Computed values

## Ag3Sb11 (Cm)
DFT-HSE06 results
computed electronic band gap: 0.92 eV

## trigonal Se
PET-MAD-S 1.6+D3(BJ) (machine-learned potential) results
remark: without LO-TO splitting
top zone-centre optical mode: 221 cm^-1
measured: highest zone-centre phonon = 29.5 meV, or 238 cm⁻¹ (trigonal, A1 mode, Raman)

## CuCrTe4 (P2/m)
DFT-HSE06 results
magnetization M: 0.51 μB per atom

## beta-Ga2O3 (C2/m), -1.5% biaxial strain in the (001) plane
HSEsol results
computed electronic band gap: 4.14 eV
measured: unstrained Ga2O3 (monoclinic, C2/m): band gap = 4.9 eV

## Ba4BiTe2Br (I4/mmm), on the lattice of Sr4BiTe2Br
DFT-PBEsol results
remark: without LO-TO splitting
top zone-centre optical mode: 144 cm^-1

## Ca6SeS5 (C2/m)
DFT-PBEsol results
average volume per atom: 22.8 Å3/atom

## In2GaAlN4 (P-42m), -2% biaxial strain in the (001) plane
MS-B86bl results
strain energy per atom: 7.243 meV/atom
average in-plane stress (tensile positive): -4.118 GPa

## ScPdSi (P-62m)
DFT-PBEsol results
enthalpy of formation: -1.04 eV atom⁻¹

## NbSn2 (I4/mcm)
DFT-r2SCAN results
enthalpy of formation: -0.08 eV atom⁻¹

## AlBiF6 (R-3), at 8 GPa
DFT-HSE06 results
remark: without LO-TO splitting
top zone-centre optical mode: 614 cm^-1

## CuNa3Cl4 (I-42m)
DFT-r2SCAN results
remark: without LO-TO splitting
top zone-centre optical mode: 221 cm^-1

## Rb2LiZrOF5 (I4mm)
r2SCAN+D3(BJ)-ATM results
static dielectric constant ε0: 8.1

## ZnAu2SiS4 (Pmn21), -2.4% biaxial strain in the (001) plane
DFT-HSE06 results
a: 7.269 Å
lattice constant b: 7.130 Å
c: 6.508 Å
D_calc: 6.062 g cm⁻³
mean distance to the closest neighbouring atom: 2.215 Å
smallest first-neighbour distance of sulfur: 2.125 Å

## GaIn2NAs2 (I-4m2)
DFT-PBEsol results
enthalpy of formation: -0.03 eV atom⁻¹

## PdZr2Ge (P4/mmm)
rev-vdW-DF2 results
enthalpy of formation: -0.59 eV atom⁻¹

## Al2RuTi (P4/mmm)
MS2 results
computed electronic band gap: 0.00 eV

## Cu4PtCa (P-6m2)
PET-OMAD-S (machine-learned potential) results
isotropic shear modulus μ (Hill approximation): 49.50 GPa
Hill-averaged Young's modulus: 129.8 GPa
elastic modulus C11: 164.6 GPa
elastic modulus C12: 76.67 GPa
elastic modulus C13: 82.60 GPa
elastic modulus C33: 230.3 GPa

## RbNbSe3 (Cmc21), +2% biaxial strain in the (001) plane
AM05 results
remark: doubtful: the gap is so narrow that the bands may be crossed or inverted
computed Eg^dir: 0.076 eV

## CdLiRbF6 (P312)
HISS results
remark: doubtful: a missing or small moment may come from starting with too little spin, or none
electronic DOS in a window of about ±0.2 eV centered on the Fermi energy: 0.940 states/eV per atom

## CaCu2Zn2B (P4/mmm)
DFT-r2SCAN results
electronic DOS in a window of about ±0.2 eV centered on the Fermi energy: 0.241 states/eV per atom
orientationally averaged unscreened plasma frequency: 4.740 eV
ab-plane unscreened plasma frequency: 5.326 eV
c-axis unscreened plasma energy: 3.265 eV
directionally averaged resistivity–mean free path product: 16.41 10⁻¹⁶ Ω m²
basal-plane ρλ: 13.05 10⁻¹⁶ Ω m²

## SrCaMgN6C6O6 (R3)
DFT-HSE06 results
average volume per atom: 10.4 Å3/atom

## Fe7MnN2 (I4/mmm)
MS-B86bl results
remark: doubtful: the cell and its end members may not have kept one structure
ΔE_mix vs. Pm-3m Mn4N and Pm-3m Fe4N: -12.14 meV/atom

## Ag2ZnGeSe3S (Cm)
DFT-r2SCAN results
average volume per atom: 23.9 Å3/atom

## Mo2CaO5 (P21/m), +3% biaxial strain in the (100) plane
PET-MAD-S 1.6 (machine-learned potential) results
remark: without LO-TO splitting
top zone-centre optical mode: 804 cm^-1

## Ir2Si (P-62m), on the lattice of Pt2Si
DFT-PBEsol results
remark: without LO-TO splitting
top zone-centre optical mode: 373 cm^-1

## NaO3 (P21), at 10 GPa
AM05 results
computed electronic band gap: 0.00 eV

## Be3CdS2Se2 (R3m)
SevenNet-l3i5 (machine-learned potential) results
lowest optical-branch frequency at the BZ center (negative for an imaginary mode): 40.02 cm^-1

## KGaSn (P63/mmc)
DFT-PBEsol results
remark: doubtful: the smearing may have much effect on the result; without LO-TO splitting
top zone-centre optical mode: 207 cm^-1

## Al2GaLuSe6 (R3m)
DFT-r2SCAN results
D_calc: 5.106 g cm⁻³
mean distance to the closest neighbouring atom: 2.468 Å
a: 3.864 Å
c: 58.28 Å
average distance from the Se site to the atoms in its nearest-neighbour shell: 2.684 Å

## Pb3ZnSTe2Se (Pm), +1.2% uniaxial strain along [001]
DFT-HSE06 results
average volume per atom: 31.6 Å3/atom

## GaAl5P3As3 (P3m1)
DFT-PBEsol results
B0: 79 GPa

## InPtZrLi (F-43m), +2% biaxial strain in the (001) plane
MS2 results
computed Eg^dir: 1.516 eV